{"formula": "m-HfO₂", "case": "complex of substitutional Sr on the Hf site and substitutional C on the O site (Sr_Hf–C_O)", "xc": "DFT (r2SCAN)", "remark": "C_O–Sr_Hf(+4) may not be converged", "metastable transition level ε(3+/4+) measured from the VBM [eV]": 2.07}